TiN(111) having a complete layer of O at the next N positions with H on one O in three, as against amorphous SiO2 with 4.1 OH/nm², initial uptake of HfCl4 after the inhibitor butylphosphonic acid (100 Pa; a full layer wherever it stays), precursor supplied at 10 Pa; transition-state theory on r2SCAN+rVV10 (no better than guessing on published processes) (remark: this method missed its lab check on sticking probabilities; first steps on ideal surfaces, not a film's selectivity; one patch of a glass that a learned potential made; the slab has a lower form; this approach missed its lab check on selectivity; uptake on SiO2 may be too high; uptake on oxidised TiN is rough); log10 of the uptake rate on oxidised TiN over that on SiO2 (150 °C): 0.0; log10 of the uptake rate on oxidised TiN over that on SiO2 (250 °C): 0.0; log10 of the uptake rate on oxidised TiN over that on SiO2 (350 °C): 0.0